Compound; Case; Method; Remark; Result
Mg + Ir system (two neutral atoms in free space); lowest-energy spin-unrestricted solution found; scalar-relativistic CCSD(T); unlike r2SCAN's; net number of unpaired spins at a separation of 2 Å 3
Mg + Ca system (two neutral atoms in free space); lowest-energy spin-unrestricted solution found; scalar-relativistic Hartree-Fock; unlike r2SCAN's; "net number of unpaired spins at a separation of 0.2 Å 2; net number of unpaired spins at a separation of 0.4 Å 2; net number of unpaired spins at a separation of 0.8 Å 2; net number of unpaired spins at a separation of 0.9 Å 2; net number of unpaired spins at a separation of 1 Å 2; net number of unpaired spins at a separation of 1.2 Å 0.00"